* α-quartz O2Si [P3_221, no. 154], Zr-Zr pair (Zr_Si–Zr_Si), total magnetization (μB): 1 for q = +1, 0 for q = 0: HISS (remark: it has rearranged away from the named sites; the pair isn't bound at some charges; one vibration describes it poorly; from an extrapolated curve; such values missed their lab check) Huang–Rhys factor in charge state +1, starting from the geometry of charge state 0 92
* beta-Ga2O3, Hf-vacancy pair (Hf_Ga–V_Ga), 4-fold O-coordinated Ga site (mean distance 1.84 Å) and 4-fold O-coordinated Ga site (mean distance 1.84 Å), total magnetic moment 2 μB for q = +2 and 1 μB for q = +1: HISS (remark: one charge is never the lowest (negative U); the pair isn't bound at some charges; one vibration describes it poorly; such values missed their lab check) Huang–Rhys factor in charge state +2, starting from the geometry of charge state +1 75, energy of the effective phonon mode at charge +2, 1D configuration coordinate for the +2/+1 transition 20 meV, Huang–Rhys factor in charge state +1, starting from the geometry of charge state +2 82, energy of the effective phonon mode at charge +1, 1D configuration coordinate for the +2/+1 transition 31 meV, FWHM at 0 K of the luminescence from electron capture by a centre of charge +2 0.53 eV
* ferroelectric orthorhombic HfO2, Mg on the Hf site (Mg_Hf), total magnetization (μB): 0 for q = 0, 1 for q = -1: r2SCAN meta-GGA (remark: one charge is never the lowest (negative U); one vibration describes it poorly; from an extrapolated curve; such values missed their lab check) Huang–Rhys factor in charge state 0, starting from the geometry of charge state -1 28
* β-N4Si3, H-H pair (H_i–H_i), total magnetization (μB): 0 for q = +2, 1 for q = +1: HSE06 hybrid DFT (remark: one charge is never the lowest (negative U); the pair isn't bound at some charges; one vibration describes it poorly; such values missed their lab check) Huang–Rhys factor in charge state +2, starting from the geometry of charge state +1 32, energy of the effective phonon mode at charge +2, 1D configuration coordinate for the +2/+1 transition 136 meV, energy of the effective phonon mode at charge +1, 1D configuration coordinate for the +2/+1 transition 79 meV
* baddeleyite (O2Zr), C on the O site (C_O), 4-coordinate O site, mean O–Zr bond length 2.21 Å, spin-only moments 0 μB (charge 0) and 1 μB (charge -1), charge 0 in a higher-lying local minimum: r2SCAN meta-GGA (remark: one charge is never the lowest (negative U); a lower electronic state was found; one vibration describes it poorly; from an extrapolated curve; such values missed their lab check) Huang–Rhys factor in charge state -1, starting from the geometry of charge state 0 97
* ZB AsGa, N-vacancy pair (N_As–V_As), net magnetization 1 μB (q = 0), 0 μB (q = -1), metastable geometry for q = 0: HSE06 hybrid DFT (remark: one charge is never the lowest (negative U); one vibration describes it poorly; from an extrapolated curve; such values missed their lab check) Huang–Rhys factor in charge state 0, starting from the geometry of charge state -1 55